{"formula": "WSi₂", "sg": "I4/mmm", "case": "fluorine interstitial, additional low-energy F_i geometry, neighbours Si ×1 and W ×2, nearest pristine-lattice Si site at 1.04 Å", "xc": "RPBE on rescaled r2SCAN geometries", "remark": "not checked against measurements", "energy above the r2SCAN ground-state configuration (F coordinated by 1 Si and 1 W, ZPE not included) [eV]": 0.00}